At the hybrid DFT (HSE06) level, a neutral aluminum vacancy defect (site 3 of 4) in ordered Sc0.5Al0.5N in Pm, no. 6 (relative to the pure elements, supercell of 32 atoms) (remark: doubtful: it includes the strain energy of another functional's geometry) shows a formation enthalpy of 8.7 eV.
At the r2SCAN+D3(BJ) level, a neutral Al-on-Ga antisite (site 1 of 2) in Ga4Al3As7 in P1 (42-atom cell, from the pure elements) (remark: doubtful: it includes the strain energy of another functional's geometry) shows a formation enthalpy of -0.3 eV.